Computed values

Calculations on trigonal Sc<sub>2</sub>InAl<sub>3</sub>N<sub>6</sub> [P-3m1] with GAM yield a formation energy per atom of -0.4 eV/atom. With r2SCAN, we obtain for tetragonal Zn<sub>4</sub>S<sub>3</sub>Te [P-4m2] (remark: without LO-TO splitting) a maximum zone-center phonon frequency (no LO-TO splitting) of 315 1/cm. Calculations on tetragonal La<sub>2</sub>Y<sub>2</sub>Pt<sub>2</sub>O [I4/mmm] with PBEsol yield a computed band gap of 0.0 eV. Calculations on orthorhombic Ba<sub>2</sub>PbF<sub>6</sub> [Immm] with PBEsol yield a volume per atom of 19 Å³ per atom. With mBEEF, we obtain for CdMnCr4Se8 [F-43m] a net magnetization of 1.2 μ_B/atom. With r2SCAN, we obtain for trigonal CaMg<sub>2</sub>P<sub>2</sub> [P-3m1] (remark: without LO-TO splitting) a maximum zone-center phonon frequency (no LO-TO splitting) of 330 1/cm. With PBEsol, we obtain for trigonal Cd<sub>2</sub>Hg<sub>4</sub>STe<sub>5</sub> [P3m1] a volume per atom of 33 Å³ per atom. Calculations on Nb3Ru [Immm] with r²SCAN+SOC yield an electronic DOS in a window of about ±0.2 eV centered on the Fermi energy of 0.584 states/eV per atom and an avg. Fermi velocity v<sub>F</sub> of 5.512 10⁵ m/s.